an isolated pair of neutral Ar and K atoms, lowest electronic state found, relative to the separate atoms by scalar-relativistic ωB97M-V (remark: not checked against measurements) => interaction energy ΔE_int at 2.8 Å 0.260 eV, interaction energy ΔE_int at 3 Å 0.151 eV, interaction energy ΔE_int at 3.25 Å 0.089 eV, interaction energy ΔE_int at 3.5 Å 0.059 eV
HCO adsorbed on Ru(0001) precovered with 9.8 CO per nm², 1.02 nm² cell by optB88-vdW//rev-vdW-DF2 (remark: the same calculation in rev-vdW-DF2 missed its lab check on clean surfaces; an adsorbed state may be short-lived) => change in adsorbate binding energy from the clean surface (positive = weakened, negative = strengthened) 0.16 eV